formula	symmetry	theory	volume [Å3/atom]
Cu3Te4Zn	P-43m	HSE	24.0
Al6CoPtRu4	P4/mmm	GGA-PBEsol	13.0